Crystal, Functional, Remark, Bond dissociation energy at 0 K [eV]
gas-phase bond fission of GeHF₂Cl yielding GeF₂Cl + H, CCSD(T)//ωB97X-D3(BJ), not checked against measurements, 3.60